Calculations on a (010)-oriented surface of Pr3Pt2P (praseodymium platinum phosphide) (#65) with the study of adsorption in HSE06 (starting from PBEsol's structures) yield a HSE06 adsorption energy of CH3 of 0.62 eV.